Simulation summary

DFT (r2SCAN) run on BaGa2Si2 [Cmcm] finished: formation energy from the elements = -0.38 eV atom⁻¹
r2SCAN+U run on Ni2Rh3O8 [C2/m] finished: bare plasma frequency ωpl = 1.20 eV, rms Fermi velocity ⟨v_F²⟩^(1/2) = 1.18 ×10⁵ m/s, ρλ = 44.7 ×10⁻¹⁶ Ω m², lowest Drude plasma frequency = 0.42 eV, ħω_p (max) = 1.77 eV, product of resistivity and electron mean free path along the most favourable axis = 23.8 ×10⁻¹⁶ Ω m²
DFT (r2SCAN) run on MgNiAu6 [P4/mmm] finished: size of the spin moment per nickel atom with spin-orbit interaction included = 0.49 μB, total spin mag. moment incl. SO coupling = 0.50 μB per formula unit
r2SCAN shifted to the HSE06 gap run on KZrS2F [P21/m] finished: refractive index at 589 nm nearly normal to the bc plane = 2.03, principal index of refraction at λ = 589 nm with vibration direction 8° from c = 2.31, n (E ∥ b, λ = 589 nm) = 2.69